First-principles data

Within HSE, ErZrBi [P4/nmm] (at 3 GPa) is found to have a computed band gap of 0.00 eV.
NbTe [P63/mmc] was studied in AM05, where its computed band gap equals 0.00 eV.
ordered Sr0.5Ca0.5O [P-3m1] was studied in MACE-MPA-0 (machine-learned potential), where its volume equals 15.9 Å³/atom.
GaIr3Ge2 [P6/mmm] was studied in GGA-PBEsol, where its lowest optical phonon at the zone centre (negative if imaginary) equals -129.6 cm⁻¹.
Within r²SCAN, Bi2PbO6 [P-31m] (on the lattice of CaBi2O6) is found to have a mean distance to the nearest neighbour of 2.142 Å and a mean distance from the Pb site to its 6 nearest neighbours of 2.455 Å.
Within HSE, akimotoite (magnesium metasilicate) [R-3] (-1.5% biaxial strain in the (11-20) plane) is found to have a computed band gap of 8.42 eV. In the lab, unstrained MgSiO3 (enstatite, Pbca) shows a band gap of 8.8 eV (300 K, normal-incidence specular reflectance).
HgZnPd12Fe2 [I4/mmm] (spins ferromagnetic) was studied in SOGGA11, where its net moment equals 0.51 μB/atom.
Within OFR2, VMgO3 [Cmcm] (-2% biaxial strain in the (010) plane) is found to have a reflectance at 589 nm of 15.04 %, a refractive index at 589 nm of 2.103, an extinction coefficient at 589 nm of 0.522, a refractive index at 193 nm of 2.131 and an extinction coefficient at 193 nm of 1.000.
InFe2Y2 [Cmmm] was studied in HSE, where its lowest optical phonon at the zone centre (negative if imaginary) equals 101.8 cm⁻¹.
ordered Sn0.25Ge0.125Si0.625 [Ima2] was studied in PET-MAD-S 1.6 (machine-learned potential), where its shear modulus (Hill average) equals 38.55 GPa, its Young's modulus (Hill average) equals 97.59 GPa, its highest zone-centre vibration of the computed cell equals 441.6 cm⁻¹, its energy relative to the Amm2 order equals 7.211 meV/atom, its Poisson's ratio (Hill average) equals 0.266 and its Vickers hardness (empirical estimate) equals 5.821 GPa.
Within GGA-PBEsol, Zn6Hg2S7Se [P3m1] is found to have a computed smallest direct gap of 0.739 eV.
Within GGA-PBEsol, NaSbV4O12 [P-1] (+3% biaxial strain in the (001) plane, other dimensions held) is found to have a mean electron mass of 3.04 m_e.
Within r²SCAN+SOC, Ti3GaC [Pm-3m] (+3% biaxial strain in the (001) plane) is found to have a density of states within about 0.2 eV of the Fermi level of 0.670 states/eV per atom, an energy relative to the unstrained cell of 28.75 meV/atom and a mean in-plane stress, positive in tension of 10.12 GPa.
Within r²SCAN+SOC, ZnPt5Si [P4/mmm] is found to have an energy of formation of -0.49 eV/atom.
La4AsTe7 [P-4m2] was studied in SG4, where its density of states within about 0.4 eV of the Fermi level equals 0.209 states/eV per atom.
Within r²SCAN, CaYZn2Ga4 [Amm2] is found to have an energy of formation of -0.46 eV/atom.